rhombohedral MgSn₂ [R3̄m] by GGA-PBEsol → bulk modulus 42 GPa
tetragonal Sr₂BaGa [P4mm] by HSE06 hybrid DFT → bulk modulus 16 GPa